Computed values

harmonic transition-state theory on rev-vdW-DF2 gives the reaction Ru(PhEt)* → Ru(cyclo[C(CHCH3)CHCHCHCHCH])* + H* on Ru(10-11) (PhEt: ethylbenzene) (remark: this method missed its lab check on barriers) a log10 k_fwd (s⁻¹) at 200 °C of 8.3, a log10 k_fwd (s⁻¹) at 300 °C of 9.1, a log10 k_fwd (s⁻¹) at 400 °C of 9.7 and a log10 kb (s⁻¹ per site, unit coverages) at 300 °C of 0.9.